Calculated properties

Q: What does r²SCAN+rVV10 give for perovskite (SrTiO₃)_8 containing 4 Sr-site Bi and 4 Ti-site Sc (single SQS, relaxed to zero stress) (remark: not checked against measurements)?
A: The ΔEf w.r.t. 0.5 SrTiO₃ + 0.5 BiScO₃ (both perovskite) is 95.1 meV per formula unit.